Calculated properties

## hexagonal CaCo2Ga (No. 194)
DFT-r2SCAN results
shortest Co–Ga distance: 2.39 angstrom
shortest Ca–Co distance: 2.74 angstrom

## tetragonal La3Cu2B2N3 (No. 139)
DFT-r2SCAN results
shortest B–N distance: 1.43 angstrom
shortest Cu–B distance: 2.27 angstrom
shortest La–N distance: 2.55 angstrom

## orthorhombic BaCaF5 (No. 47)
DFT-r2SCAN results
F–F nearest-neighbor distance: 1.99 angstrom
shortest Ca–F distance: 2.29 angstrom
shortest Ba–F distance: 2.68 angstrom

## tetragonal Y2AgAu (No. 123)
DFT-r2SCAN results
shortest Y–Au distance: 3.10 angstrom
shortest Y–Ag distance: 3.14 angstrom